According to LAK on r2SCAN geometries, a Ga atom (neighbours O at 1.82, 1.83 and 1.83 Å; H at 1.66 Å; nearest metal Ga at 2.84 Å; 1.66 Å from the defect) at an O vacancy holding one H (charge 0; as H on metal; the missing O was bonded to 1 Ga and 2 Zn; nearest metals Zn at 1.9 Å, Ga at 1.9 Å, Zn at 2.2 Å, Ga at 2.8 Å and Zn at 2.9 Å) in InGaZnO<sub>4</sub> in the amorphous phase (remark: a learned potential made the glass; the structure isn't a minimum in HSE06; this form is never the stable one in HSE06) has a s-projected atomic spin population (PAW sphere) of 0.011 electrons, a p component of the local spin magnetization in the PAW sphere of 0.019 electrons and an on-site d spin population (PAW sphere) of 0.002 electrons.